Computed values

## bare W(110) versus amorphous Si3N4 with 4.3 NH2 and 4.3 NH per nm², initial uptake of tetrakis(tert-butoxo)hafnium after the inhibitor acetylacetone (enol) (100 Pa; a layer with a one-molecule gap in each cell wherever it stays), precursor at 10 Pa
transition-state theory on optB88-vdW//r2SCAN+rVV10 (no better than guessing on published processes) results
remark: r2SCAN+rVV10 missed its lab check on sticking probabilities; first steps on ideal surfaces, not a film's selectivity; one patch of a glass that a learned potential made; the limits are for a further step that takes 1 s or no time; the slab has a lower form; this approach missed its lab check on selectivity; uptake on W(110) is rough
lower limit of the common logarithm of the W(110)-to-Si3N4 uptake-rate ratio at 150 °C: -2.4
upper limit of log10 of the uptake rate on W(110) over that on Si3N4 at 150 °C: 34.7